formula, space group, functional, interband ε2 (3 eV), interband ε2 (5 eV)
Ta7V6, R-3m, r2SCAN, 21, 12